formula  space group  system  method  result  lab value
clinoferrosilite (FeSiO₃)  -  -  r2SCAN+rVV10  density 4.07 g/cm³; cohesive energy 6.01 eV/atom  density 3.9 g/cm³ (clinoferrosilite)
Ti₂VSiP₅  P2₁2₁2₁, no. 19  -  r2SCAN+rVV10  density 4.44 g/cm³; energy above competing phases 62 meV/atom; cohesive energy 4.94 eV/atom; states at Fermi level 0.18 per eV per atom  -
Hf₂GeO₂  P1̄, no. 2  -  DFT (r2SCAN)  density 10.68 g/cm³; energy above competing phases 86 meV/atom; cohesive energy 6.93 eV/atom; states at Fermi level 0.12 per eV per atom  -
LiCo2Ga  Fm-3m  no spin  DFT (r2SCAN)  density 7.40 g/cm³; cohesive energy 3.35 eV/atom; states at Fermi level 1.253 per eV per atom  -
Mo₂SiO₅  P1̄, no. 2  -  DFT (r2SCAN)  density 5.89 g/cm³; energy above competing phases 73 meV/atom; cohesive energy 6.01 eV/atom  -
Ni2ZrS4  P2/m  -  r2SCAN+rVV10  density 4.63 g/cm³; energy above competing phases 62 meV/atom; cohesive energy 5.01 eV/atom  -
WSiO3  Pmma  -  r2SCAN+U  density 6.49 g/cm³  -
brezinaite (Cr₃S₄)  -  -  DFT (r2SCAN)  density 4.03 g/cm³; energy above competing phases -11 meV/atom; cohesive energy 4.20 eV/atom  density 4.11 g/cm³ (brezinaite)
BNO₄  Cc, no. 9  -  r2SCAN+rVV10  density 2.12 g/cm³; energy above competing phases 35 meV/atom; cohesive energy 4.91 eV/atom  -
SiO₂  C2/m, no. 12  -  DFT (r2SCAN)  density 3.27 g/cm³; energy above competing phases 238 meV/atom; cohesive energy 6.23 eV/atom  SiO2 (hexagonal quartz-like): density 2.65 g/cm³; SiO2 (phase not stated): cohesive energy 6.26 eV per atom
Ag₂Mg₂SiO₅  Ama2, no. 40  -  DFT (r2SCAN)  density 4.85 g/cm³; energy above competing phases 27 meV/atom; cohesive energy 4.98 eV/atom  -
Sr₂TaP₂  Pnma, no. 62  -  r2SCAN+rVV10  density 5.38 g/cm³; energy above competing phases 99 meV/atom; cohesive energy 4.92 eV/atom; states at Fermi level 0.13 per eV per atom  -
SnMoSe₅  C2, no. 5  -  r2SCAN+rVV10  density 5.62 g/cm³; energy above competing phases 101 meV/atom; cohesive energy 3.69 eV/atom  -
CuC₅  Cmmm, no. 65  -  r2SCAN+rVV10  density 2.57 g/cm³; energy above competing phases 295 meV/atom; cohesive energy 6.82 eV/atom; states at Fermi level 0.10 per eV per atom  -
Cu₂HfRuS₅  P2₁/c, no. 14  -  r2SCAN+rVV10  density 5.87 g/cm³; energy above competing phases 86 meV/atom; cohesive energy 4.96 eV/atom; states at Fermi level 0.35 per eV per atom  -
RuSb2  Pa-3  -  r2SCAN+rVV10  density 8.65 g/cm³; cohesive energy 4.05 eV/atom; states at Fermi level 0.878 per eV per atom  RuSb2 (loellingite, Pnnm): density 9.063 g/cm³ (298 K)
Co₂Sb₂O₅  P1, no. 1  -  r2SCAN+U+rVV10  density 5.23 g/cm³; energy above competing phases 103 meV/atom  -
SrSnSe2  P4/mmm  -  r2SCAN+rVV10  density 5.27 g/cm³; energy above competing phases 29 meV/atom; cohesive energy 4.11 eV/atom  -
BaSrZrO₄  C2/m, no. 12  -  DFT (r2SCAN)  density 5.60 g/cm³; cohesive energy 6.37 eV/atom  -
Cu₂Mg₂O₃  P222, no. 16  -  DFT (r2SCAN)  density 4.89 g/cm³; energy above competing phases 55 meV/atom; cohesive energy 4.68 eV/atom  -
Fe₃ScO₆  C2/c, no. 15  -  hybrid DFT (HSE06)  density 4.55 g/cm³; energy above competing phases 54 meV/atom  -
Nb8Fe7IrSb8  R3m  -  DFT (r2SCAN)  density 8.83 g/cm³; energy above competing phases 194 meV/atom; cohesive energy 4.75 eV/atom; states at Fermi level 0.31 per eV per atom  -
monoclinic InSe  -  -  r2SCAN+rVV10  density 6.04 g/cm³; energy above competing phases 14 meV/atom; cohesive energy 3.31 eV/atom  InSe (phase not stated): density 5.55 g/cm³
GeIrO₃  R3̄, no. 148  -  DFT (r2SCAN)  density 7.06 g/cm³; energy above competing phases 495 meV/atom; cohesive energy 4.79 eV/atom; states at Fermi level 0.29 per eV per atom  -
Sr₅Ga₃TiTa₃O₁₈  P3, no. 143  -  DFT (r2SCAN)  density 6.86 g/cm³; energy above competing phases 61 meV/atom; cohesive energy 6.20 eV/atom  -
Cu₃HgS₈  R3̄, no. 148  -  r2SCAN+rVV10  density 5.22 g/cm³; energy above competing phases 39 meV/atom; cohesive energy 3.31 eV/atom; states at Fermi level 0.45 per eV per atom  -
Cs₂ErInBr₆  P2₁/c, no. 14  -  r2SCAN+rVV10  density 4.42 g/cm³; energy above competing phases 25 meV/atom  -
B₅C₂  Aea2, no. 41  -  DFT (r2SCAN)  density 2.63 g/cm³; energy above competing phases 3 meV/atom; cohesive energy 6.71 eV/atom  -
Sr₂ZnI₆  P1̄, no. 2  -  DFT (r2SCAN)  density 4.08 g/cm³; energy above competing phases 18 meV/atom; cohesive energy 2.92 eV/atom  -
SrCd₂Sb₂  P3̄m1, no. 164  -  r2SCAN+rVV10  density 6.11 g/cm³; energy above competing phases -60 meV/atom; cohesive energy 2.68 eV/atom  -
Fe₃Rh₃Pt₂  R3̄m, no. 166  -  DFT (r2SCAN)  density 13.06 g/cm³; energy above competing phases 51 meV/atom; cohesive energy 5.41 eV/atom; states at Fermi level 0.74 per eV per atom  -
MnRh₂S₄  Fd3̄m, no. 227  -  r2SCAN+rVV10  density 5.21 g/cm³; cohesive energy 4.69 eV/atom  -